First-principles data

Within r2SCAN+rVV10//rev-vdW-DF2, H loss from CH<sub>3</sub>CH<sub>2</sub>CHC* to give CH<sub>3</sub>CHCHC* and H* on the Si-terminated (210) facet of HfSi (axis convention b < c < a) (remark: not checked against measurements) is found to have a ΔE<sub>rxn</sub> (species adsorbed separately) of 0.02 eV. the reaction HCOOH* → HCOO* + H* on Rh(111) precovered with 1.9 (MeCp) per nm² (1.57 nm² cell) was studied in RPBE//rev-vdW-DF2 (remark: not checked against measurements), where its ΔE<sub>rxn</sub> (species adsorbed separately) equals -0.53 eV. the reaction Ru(EtCp)2* + O* → Ru(EtCp)* + cyclo[C(CH2CH3)CHCH(O)CHCH]* on Ru(10-11) was studied in rev-vdW-DF2 (remark: this method puts whole depositions too far uphill), where its ΔE<sub>rxn</sub> (species adsorbed separately) equals -1.79 eV. the reaction Zr(N(CH3)2)(Cp)* → Zr(Cp)* + N(CH3)2* on Al-terminated D023-ZrAl3(110) was studied in r2SCAN+rVV10//rev-vdW-DF2 (remark: this method puts whole depositions too far uphill), where its ΔE<sub>rxn</sub> (species adsorbed separately) equals -0.36 eV.